Calculated properties

Crystal & Case & Method & Remark & Maximum deposition temperature within the ALD window, scanned from 50 to 400 °C [°C] \\
\hline
thermal ALD of Mo on Mo(111) using CpMo(CO)2(η3-C3H5) followed by O$_{3}$ & doses: 10 Pa for 2 s then 100 Pa for 10 s, with 5 s purges & a mean-field microkinetic model on RPBE//rev-vdW-DF2 (worse than guessing on published processes) & this model missed its lab check; the growth of metal is probably false, as such processes give oxides; the precursor already loosens a ligand as it lands; the model has no sink for the precursor's carbon, so any that stays limits growth; no sign that the precursor is stable; saturation is unsure, as dense layers rebuild the surface; near this end, the outcome rests on a by-product's vapour pressure, which is very unsure; near this end, etching may be this functional's error & 350 \\
thermal ALD of Ru on Ru(10$\bar{1}$1) using (ethylbenzene)(1,3-cyclohexadiene)Ru(0) followed by N$_{2}$H$_{4}$ & doses: 10 Pa for 2 s then 100 Pa for 10 s, with 5 s purges, PhEt: ethylbenzene, chd: 1,3-cyclohexadiene & a mean-field microkinetic model on rev-vdW-DF2 (worse than guessing on published processes) & this model missed its lab check; the model has no sink for the precursor's carbon, so any that stays limits growth; no sign that the precursor is stable; rests on which adsorbates are assumed to crowd each other; the precursor may go on decomposing, so the real window may end far lower; the film may be impure & 400 \\
thermal ALD of Ni onto the Ni(111) surface, NiCp(NO) pulse, then O$_{2}$ pulse, then CH$_{3}$OH pulse & doses: 10 Pa for 2 s then 100 Pa for 10 s then 100 Pa for 10 s, with 5 s purges & a mean-field microkinetic model on RPBE//rev-vdW-DF2 (worse than guessing on published processes) & this model missed its lab check; the model has no sink for the precursor's carbon, so any that stays limits growth; no sign that the precursor is stable; saturation is unsure, as dense layers rebuild the surface & 400 \\
thermal ALD of Rh on Rh(100) from Rh(CH2CHCH2)(CO)2, then O3, then H2 & doses: 10 Pa for 2 s then 100 Pa for 10 s then 100 Pa for 10 s, with 5 s purges & a mean-field microkinetic model on RPBE//rev-vdW-DF2 (worse than guessing on published processes) & this model missed its lab check; the model has no sink for the precursor's carbon, so any that stays limits growth; no sign that the precursor is stable; saturation is unsure, as dense layers rebuild the surface; near this end, the outcome rests on a by-product's vapour pressure, which is very unsure & 400 \\
thermal Mo(C$_{6}$H$_{6}$)$_{2}$/SiH$_{4}$/H$_{2}$ ALD of MoSi$_{2}$ on tetragonal MoSi$_{2}$(110) with Mo/Si termination & doses: 10 Pa for 2 s then 100 Pa for 10 s then 100 Pa for 10 s, with 5 s purges & a mean-field microkinetic model on r²SCAN+rVV10//rev-vdW-DF2 (worse than guessing on published processes) & this model missed its lab check; the model has no sink for the precursor's carbon, so any that stays limits growth; no sign that the precursor is stable & 275 \\
thermal ALD of Pt on Pt(111) from Pt(MeCp)(CH3)3, then O3 & doses: 10 Pa for 2 s then 100 Pa for 10 s, with 5 s purges & a mean-field microkinetic model on rev-vdW-DF2 (worse than guessing on published processes) & this model missed its lab check; depends on steps whose barriers are unknown; the model has no sink for the precursor's carbon, so any that stays limits growth; no sign that the precursor is stable; saturation is unsure, as dense layers rebuild the surface; the precursor may go on decomposing, so the real window may end far lower; the film may be impure & 400 \\
thermal ALD of Ir on Ir(211) from Ir(cod)Cp, then O3 & doses: 10 Pa for 2 s then 100 Pa for 10 s, with 5 s purges, cod: 1,5-cyclooctadiene & a mean-field microkinetic model on optB88-vdW//rev-vdW-DF2 (worse than guessing on published processes) & this model missed its lab check; every site acts as a step edge in the model; the precursor already loosens a ligand as it lands; the model has no sink for the precursor's carbon, so any that stays limits growth; no sign that the precursor is stable; crowding rests on a rough rule; saturation is unsure, as dense layers rebuild the surface; near this end, the outcome rests on a by-product's vapour pressure, which is very unsure; near this end, etching may be this functional's error & 375 \\